DFT results

According to r²SCAN, In<sub>4</sub>Cs<sub>2</sub>O<sub>7</sub> (P-31m, trigonal) has a total magnetic moment per atom of 0.00 μB per atom.